Simulation summary

YSc2InN4 [Cm] / DFT (r2SCAN) / polycrystalline transverse sound velocity: 4.572 km/s / θD from the mean sound velocity: 648.6 K
Cd2HgS3 [Imm2] / DFT (PBEsol) / polycrystalline transverse sound velocity: 1.718 km/s / θD from the mean sound velocity: 197.1 K
Li3AgI4 [Pc] / MACE-MPA-0 (machine-learned potential) / polycrystalline transverse sound velocity: 1.076 km/s / θD from the mean sound velocity: 110.8 K
TaNbWMo [Imm2] / PET-MAD-S 1.6 (machine-learned potential) / polycrystalline transverse sound velocity: 2.197 km/s / θD from the mean sound velocity: 285.8 K
CaCd2S3 [C2/m] / hybrid DFT (HSE06) / polycrystalline transverse sound velocity: 2.675 km/s / θD from the mean sound velocity: 321.2 K
Zn3AsCl3 [Pm] / DFT (PBEsol) / polycrystalline transverse sound velocity: 1.866 km/s / θD from the mean sound velocity: 212.1 K
Sb4N6S [Pnnm] / DFT (PBEsol) / polycrystalline transverse sound velocity: 1.867 km/s / θD from the mean sound velocity: 224.1 K
Zn2Ge2PAs3 [Amm2] / PET-OMat-S (machine-learned potential) / polycrystalline transverse sound velocity: 2.523 km/s / θD from the mean sound velocity: 294.4 K